We ran rVV10 on P substituting for Te in PtTe in R-3m (1 in 26) and found that its electronic DOS in a window of about ±0.4 eV centered on the Fermi energy is 0.486 states/eV per atom.
When a titanium-for-hafnium substitution (TiHf) in Hf2Ge in I4/mcm (1 in every 16 substituted) is calculated with rev-vdW-DF2, the electronic DOS in a window of about ±0.4 eV centered on the Fermi energy is 0.432 states/eV per atom.
We ran v2-sregTM on a neutral silicon-on-germanium antisite defect (SiGe) (6-fold site) in ZrNi3Ge2Si2 in Pm (32 atoms/cell) and found that its electronic DOS in a window of about ±0.4 eV centered on the Fermi energy is 0.421 states/eV per atom.
When a hafnium-for-lanthanum substitution (HfLa) in LaYZnAl in F-43m (1 in every 8 substituted) is calculated with rev-vdW-DF2, the electronic DOS in a window of about ±0.4 eV centered on the Fermi energy is 0.739 states/eV per atom.
When Al substituting for Co in IrCoGa2 in P4/mmm (1 in 8) is calculated with DFT-PBEsol, the electronic DOS in a window of about ±0.4 eV centered on the Fermi energy is 0.440 states/eV per atom, the degree of spin polarisation around EF is 6.53 % and the largest local magnetic moment (spin contribution) is 0.509 μB.
When a bismuth-for-antimony substitution (Bi_Sb) (next to 2 Mo, 3 Sb and 1 V) in VMoSb4 in Cm (1 in every 24 substituted) is calculated with N12, the electronic DOS in a window of about ±0.4 eV centered on the Fermi energy is 0.526 states/eV per atom.
We ran optB88-vdW on an indium-for-iridium substitution (InIr) in L12 TaIr3 (1 in every 24 substituted) and found that its electronic DOS in a window of about ±0.4 eV centered on the Fermi energy is 0.394 states/eV per atom.
When a niobium-for-hafnium substitution (NbHf) in Hf2TiS2Se4 in P-3m1 (1 in every 8 substituted) is calculated with r2SCAN+D3(BJ), the electronic DOS in a window of about ±0.4 eV centered on the Fermi energy is 0.328 states/eV per atom.
We ran DFT-PBEsol on a manganese-for-tantalum substitution (MnTa) (6-fold site) in Zr2Ta4C5Si in Pm (1 in every 8 substituted) and found that its electronic DOS in a window of about ±0.4 eV centered on the Fermi energy is 0.370 states/eV per atom, its degree of spin polarisation around EF is 5.65 %, its total spin magnetic moment of the cell is 2.212 μB and its largest local magnetic moment (spin contribution) is 2.268 μB.
When a molybdenum-for-hafnium substitution (MoHf) in Hf2NbPd9 in P4/mmm (1 in every 4 substituted) is calculated with DFT-PBEsol, the electronic DOS in a window of about ±0.4 eV centered on the Fermi energy is 0.622 states/eV per atom, the degree of spin polarisation around EF is 26.66 %, the total spin magnetic moment of the cell is 4.135 μB and the largest local magnetic moment (spin contribution) is 2.068 μB.
We ran DFT-HSE06 on SrCa5Zn6 in C2/m and found that its electronic DOS in a window of about ±0.4 eV centered on the Fermi energy is 0.535 states/eV per atom.
When a neutral silver-on-gold antisite defect (AgAu) (site 2 of 3) in Ba2Au4AgSi3 in P-4m2 (30 atoms/cell) is calculated with TM, the electronic DOS in a window of about ±0.4 eV centered on the Fermi energy is 0.417 states/eV per atom.
We ran TM on Hf2GeSb in P63/mmc and found that its electronic DOS in a window of about ±0.4 eV centered on the Fermi energy is 0.464 states/eV per atom.
We ran DFT-r2SCAN on a neutral S-on-W antisite (3-fold site) in W2V2S5Te3 in Pm (24-atom cell) and found that its electronic DOS in a window of about ±0.4 eV centered on the Fermi energy is 0.352 states/eV per atom.
When a vanadium-for-tungsten substitution (site 2 of 2) in W3Cr2N5 in P-6m2 (1 in every 12 substituted) is calculated with BEEF-vdW, the electronic DOS in a window of about ±0.4 eV centered on the Fermi energy is 0.752 states/eV per atom.
When a copper-for-nickel substitution (CuNi) (9-fold site) in Mg3TiNi4 in P4/mmm (1 in every 16 substituted) is calculated with DFT-r2SCAN, the electronic DOS in a window of about ±0.4 eV centered on the Fermi energy is 0.583 states/eV per atom.